DFT results

triclinic MoAl11Sr8O24Se2 in P1 by r²SCAN -> volume 17.7 Å3/atom
rhombohedral CsSbTe2 in R-3m by G0W0 from r2SCAN (with r2SCAN's spin-orbit coupling added) -> minimum vertical band gap from one-shot GW with spin-orbit coupling 1.54 eV, calculated difference between the direct and fundamental band gaps (G0W0+SOC) 0.42 eV